Formula; Case; Functional; Remark; Result
diamond-cubic Ge; substitutional vanadium dopant, at the measured lattice, charge -1, spin 1, about Td symmetry, nucleus: V with 4 Ge at 2.46 to 2.47 Å, part of the defect and with the most spin; DD-PBE0 on HSE06 geometries; not checked against measurements; ⁵¹V nuclear quadrupole coupling constant (NQCC) 0.00 MHz
amorphous oxide with a metal composition of In:Ga:Zn = 10:1:1; "O vacancy (charge +1; the missing O was bonded to 4 In; nearest metals In at 2.2 Å, In at 2.3 Å, In at 2.4 Å and In at 2.7 Å)"; HSE06; "not checked against measurements; a learned potential made the glass; it may ionize in a larger cell"; excess energy over the mean of the next higher and next lower charge states (positive means never the ground state) 1.40 eV